Q: What does HSE06-D3(BJ)//r2SCAN+rVV10 with a ωB97M-V cluster correction give for the reaction O-H* + SiH(NMe2)3 → O-SiH(NMe2)2* + HNMe2 (first ligand exchange) on 2×1-reconstructed silicon (100) surface with each dimer capped by one OH and one H, every OH at the same end along the row (in-plane supercell area of 1.18 nm²) (remark: not checked against measurements)?
A: The initial-state adsorption energy ΔE_ads (negative if energetically favourable) is -0.81 eV, the final-state energy with the by-product desorbed, referenced to the isolated reactants is -1.26 eV, the ΔE (separated reactants → adsorbed products, before desorption) is -1.69 eV and the volatile by-product desorption energy is 0.43 eV.